{"compound": "YNbO4", "space_group": "P21", "method": "DFT-PBEsol", "average distance from Nb to its 7 nearest neighbors [Å]": 2.061}